r2SCAN shifted to the HSE06 gap with spin–orbit coupling run on CaBiS2Cl (space group C2/m, #12) finished: calculated onset above band gap = 0.33 eV, onset of direct absorption at 10 per μm = 2.84 eV, direct absorption at 589 nm = 0.00 per μm, efficiency of an ideal solar cell 0.5 μm thick by direct absorption = 9.5 %
r2SCAN+U shifted to the HSE06 gap run on Sr2CrHfO6 (space group I4/m, #87) finished: calculated onset above band gap = 0.75 eV, onset of direct absorption at 10 per μm = 3.39 eV, direct absorption at 589 nm = 0.011 per μm, efficiency of an ideal solar cell 0.5 μm thick by direct absorption = 6.6 %
r2SCAN+rVV10 shifted to the HSE06 gap run on C11H11NOS2 (space group P-1, #2) finished: calculated onset above band gap = 0.05 eV, onset of direct absorption at 10 per μm = 3.20 eV, direct absorption at 589 nm = 0.00 per μm, efficiency of an ideal solar cell 0.5 μm thick by direct absorption = 3.8 %
r2SCAN+rVV10 shifted to the HSE06 gap run on Dy4N2Te3 (space group P21/c, #14) (remark: 4f levels left out) finished: calculated onset above band gap = 0.36 eV, onset of direct absorption at 10 per μm = 2.96 eV, direct absorption at 589 nm = 0.00 per μm, efficiency of an ideal solar cell 0.5 μm thick by direct absorption = 10.5 %
r2SCAN shifted to the HSE06 gap run on K2NbSi6O15 (space group P-1, #2) finished: calculated onset above band gap = 3.87 eV, onset of direct absorption at 10 per μm = 6.50 eV, direct absorption at 589 nm = 0.00 per μm, efficiency of an ideal solar cell 0.5 μm thick by direct absorption = 1.4 %
r2SCAN shifted to the HSE06 gap run on Sr2CaBN3 (space group P4/mmm, #123) finished: calculated onset above band gap = 0.52 eV, onset of direct absorption at 10 per μm = 3.08 eV, direct absorption at 589 nm = 0.23 per μm, efficiency of an ideal solar cell 0.5 μm thick by direct absorption = 15.1 %
r2SCAN+rVV10 shifted to the HSE06 gap run on Nb3SeI3Br4 (space group P3m1) finished: calculated onset above band gap = 0.00 eV, onset of direct absorption at 10 per μm = 1.71 eV, direct absorption at 589 nm = 12 per μm, efficiency of an ideal solar cell 0.5 μm thick by direct absorption = 32.1 %
r2SCAN shifted to the HSE06 gap run on Sr2InOsO6 (space group P21/c, #14) finished: calculated onset above band gap = 0.29 eV, onset of direct absorption at 10 per μm = 2.98 eV, direct absorption at 589 nm = 0.00 per μm, efficiency of an ideal solar cell 0.5 μm thick by direct absorption = 6.4 %
r2SCAN+rVV10 shifted to the HSE06 gap run on Rb2Ce2VSe6 (space group C2/m) finished: calculated onset above band gap = 0.12 eV, onset of direct absorption at 10 per μm = 0.66 eV, direct absorption at 589 nm = 17 per μm, efficiency of an ideal solar cell 0.5 μm thick by direct absorption = 0.4 %
r2SCAN+rVV10 shifted to the HSE06 gap run on K3As2Br9 (space group P-3m1, #164) finished: calculated onset above band gap = 0.06 eV, onset of direct absorption at 10 per μm = 2.80 eV, direct absorption at 589 nm = 0.00 per μm, efficiency of an ideal solar cell 0.5 μm thick by direct absorption = 12.4 %
r2SCAN shifted to the HSE06 gap run on LiCuNp2O2Se2 (space group P-4m2) finished: calculated onset above band gap = 0.10 eV, onset of direct absorption at 10 per μm = 2.57 eV, direct absorption at 589 nm = 0.00 per μm, efficiency of an ideal solar cell 0.5 μm thick by direct absorption = 13.7 %
r2SCAN shifted to the HSE06 gap run on LaSF (space group P-6m2, #187) finished: calculated onset above band gap = 0.03 eV, onset of direct absorption at 10 per μm = 3.94 eV, direct absorption at 589 nm = 0.00 per μm, efficiency of an ideal solar cell 0.5 μm thick by direct absorption = 10.3 %
r2SCAN+rVV10 shifted to the HSE06 gap run on Na3Np2PuSe6 (space group C2/m, #12) finished: calculated onset above band gap = 0.19 eV, onset of direct absorption at 10 per μm = 1.76 eV, direct absorption at 589 nm = 12 per μm, efficiency of an ideal solar cell 0.5 μm thick by direct absorption = 25.1 %
r2SCAN+U shifted to the HSE06 gap run on LiLa2Fe2Po2O12 (space group P3, #143) finished: calculated onset above band gap = 0.33 eV, onset of direct absorption at 10 per μm = 2.93 eV, direct absorption at 589 nm = 0.44 per μm, efficiency of an ideal solar cell 0.5 μm thick by direct absorption = 14.7 %
r2SCAN+rVV10 shifted to the HSE06 gap run on Ba2BiAt (space group R-3m, #166) finished: calculated onset above band gap = 0.11 eV, onset of direct absorption at 10 per μm = 1.93 eV, direct absorption at 589 nm = 13 per μm, efficiency of an ideal solar cell 0.5 μm thick by direct absorption = 28.3 %
r2SCAN+rVV10 shifted to the HSE06 gap run on Y3Ag3TiSe8 (space group R-3m, #166) finished: calculated onset above band gap = 0.16 eV, onset of direct absorption at 10 per μm = 1.91 eV, direct absorption at 589 nm = 29 per μm, efficiency of an ideal solar cell 0.5 μm thick by direct absorption = 28.2 %